First-principles data

Compound & System & Method & Remark & Excess normal force per unit width per face along the 7.11 Å cell edge (positive in tension) [N/m] & Surface excess stress per side of the slab, at right angles to the 7.11 Å cell axis (negative if compressive) [N/m] & Excess shear stress abs(σ$_{12}$) per slab surface (axis 1 along the 7.11 Å lattice vector) [N/m] \\
\hline
unsupported (111) nanosheet comprising 3 cationic layers of orthorhombic Pca21-HfO$_{2}$ & polar axis c, with 4 × (O replaced by 2 F) on each face per 45 Å² cell, faces named by its polarization as cut & r2SCAN+rVV10 & not checked against measurements; the film left that phase as it relaxed, and what it became depends on the search & -1.23 & -0.01 & 0.05 \\